{"compound": "Cd-La-Pd compound CdLaPd2", "space_group": "R-3m, #166", "method": "LDA", "mean density of states in a window of roughly ±0.2 eV centred on E_F [states/eV per atom]": 0.519, "average electron speed at the Fermi level [10⁵ m/s]": 5.047}
{"compound": "Ce-Ni compound CeNi", "space_group": "Pm-3m, #221", "method": "OFR2", "mean density of states in a window of roughly ±0.2 eV centred on E_F [states/eV per atom]": 2.529, "average electron speed at the Fermi level [10⁵ m/s]": 1.858, "relative energy vs. the Cmcm polymorph [meV atom⁻¹]": 104.0}